Simulation summary

According to rev-vdW-DF2, (CH3)3CNH2 adsorbed on Ru(0001) precovered with 2.5 acac per nm² (1.59 nm² cell, acac: acetylacetonate) has a shortest bond from adsorbate N to surface Ru of 2.29 Å, a longest C-C bond length within the adsorbate of 1.54 Å and a C-N bond length within the adsorbate of 1.51 Å.